{"compound": "GaAl2BN4", "space_group": "I-4", "system": "-3% biaxial strain in the (001) plane, other dimensions held", "method": "r2SCAN", "strain energy per atom [meV atom⁻¹]": 31.08, "mean in-plane stress (negative in compression) [GPa]": -18.43}
{"compound": "Rb2LiRhBr6", "space_group": "P-3m1, no. 164", "system": "uniaxial [11-20] strain of +3%, laterally clamped", "method": "SevenNet-0+D3(BJ) (machine-learned potential)", "strain energy per atom [meV atom⁻¹]": 1.803, "uniaxial stress (+ tensile, − compressive) [GPa]": 0.632}
{"compound": "cristobalite-type PNO", "space_group": "I212121, no. 24", "system": "under uniaxial strain of -0.8% in the [100] direction", "method": "r2SCAN", "strain energy per atom [meV atom⁻¹]": 0.267, "uniaxial stress (+ tensile, − compressive) [GPa]": -0.840}
{"compound": "ordered Si0.4375Ge0.5625", "space_group": "P3m1, no. 156", "system": "under uniaxial strain of +1.6% in the [0001] direction", "method": "WC", "strain energy per atom [meV atom⁻¹]": 2.947, "uniaxial stress (+ tensile, − compressive) [GPa]": 2.754}
{"compound": "OsSi4P4", "space_group": "P1, no. 1", "system": "uniaxial [010] strain of +3%, laterally clamped", "method": "PET-OMat-S+D3(BJ) (machine-learned potential)", "strain energy per atom [meV atom⁻¹]": 11.28, "uniaxial stress (+ tensile, − compressive) [GPa]": 7.052}
{"compound": "ordered K0.5Rb1.5PtH2", "space_group": "P-4m2, no. 115", "system": "under uniaxial strain of -1.6% in the [100] direction", "method": "r2SCAN", "strain energy per atom [meV atom⁻¹]": 0.592, "uniaxial stress (+ tensile, − compressive) [GPa]": -0.455}
{"compound": "delafossite AgInO2", "space_group": "R-3m, no. 166", "system": "under uniaxial strain of +1.2% in the [1-100] direction", "method": "optB86b-vdW", "strain energy per atom [meV atom⁻¹]": 0.904, "uniaxial stress (+ tensile, − compressive) [GPa]": 1.539}
{"compound": "RuB", "space_group": "P-6m2, no. 187", "system": "(10-10) in-plane biaxial strain of +1%", "method": "PET-OMAD-S (machine-learned potential)", "strain energy per atom [meV atom⁻¹]": 3.603, "mean in-plane stress (negative in compression) [GPa]": 5.830}
{"compound": "CaMgTe2", "space_group": "R-3m, no. 166", "system": "(0001) in-plane biaxial strain of -1.2%", "method": "MACE-MPA-0 (machine-learned potential)", "strain energy per atom [meV atom⁻¹]": 2.271, "mean in-plane stress (negative in compression) [GPa]": -1.044}
{"compound": "RbLiZnS2", "space_group": "C2/c, no. 15", "system": "(100) in-plane biaxial strain of +4.5%", "method": "PET-MAD-S 1.6 (machine-learned potential)", "strain energy per atom [meV atom⁻¹]": 14.90, "mean in-plane stress (negative in compression) [GPa]": 2.314}
{"compound": "ordered Cd0.25Zn0.75S", "space_group": "Amm2, no. 38", "system": "(001) in-plane biaxial strain of +0.8%", "method": "MS1", "strain energy per atom [meV atom⁻¹]": 0.680, "mean in-plane stress (negative in compression) [GPa]": 0.624}
{"compound": "tetragonal rutile SnO2", "system": "(100) in-plane biaxial strain of +1.5%", "method": "PBEsol", "strain energy per atom [meV atom⁻¹]": 4.170, "mean in-plane stress (negative in compression) [GPa]": 3.778}
{"compound": "GaGeP", "space_group": "P3m1", "system": "+4.5% shear strain between [0001] and [11-20]", "method": "BLYP", "strain energy per atom [meV atom⁻¹]": 5.991, "shearing stress (τ) [GPa]": 1.834}
{"compound": "Al5BN6", "space_group": "P31m", "system": "+1% uniaxial strain along [0001]", "method": "PBEsol", "strain energy per atom [meV atom⁻¹]": 1.005, "uniaxial stress (+ tensile, − compressive) [GPa]": 3.519}
{"compound": "AlGa2PAs2", "space_group": "I-4m2", "system": "+3% uniaxial strain along [100]", "method": "SevenNet-l3i5 (machine-learned potential)", "strain energy per atom [meV atom⁻¹]": 5.654, "uniaxial stress (+ tensile, − compressive) [GPa]": 2.699}
{"compound": "Au2Tl2I3Br5", "space_group": "P1", "system": "+3% biaxial strain in the (001) plane, other dimensions held", "method": "rVV10", "strain energy per atom [meV atom⁻¹]": 6.483, "mean in-plane stress (negative in compression) [GPa]": 0.875}